Calculated properties

InS₂BrO₈ (space group C2/m) was studied in r2SCAN shifted to the HSE06 gap, where its refractive index at 589 nm for light polarized along b equals 1.56, its refractive index at 20° from [001] at a wavelength of 589 nm equals 1.57 and its refractive index at 589 nm in a direction 35° from the a axis equals 1.84.

Within DFT (r2SCAN), Ba₃Y₂Cu₂PtO₁₀ (space group C2/m) is found to have a mean Bader basin volume V_Bader of Ba of 22.7 Å^3, a mean Bader basin volume V_Bader of Y of 12.4 Å^3, a mean Bader basin volume V_Bader of Cu of 10.5 Å^3, a mean Bader basin volume V_Bader of Pt of 11.9 Å^3 and a mean Bader basin volume V_Bader of O of 13.3 Å^3.